Compound; Case; Theory; Remark; Harmonic O-H stretch wavenumber [cm-1]; O-H bond length [Å]; Bader charge of H [e]
interstitial H in amorphous InGaZnO4 of low density (4.75 g/cm³); charge +1, as a hydroxyl whose O is bonded to Zn at 2.01 Å, Ga at 2.15 Å, In at 2.30 Å, with the next O 1.84 Å from H; DFT (r2SCAN); "a learned potential made the glass; this method's wavenumbers just missed their lab check"; 3219; 0.993; 0.61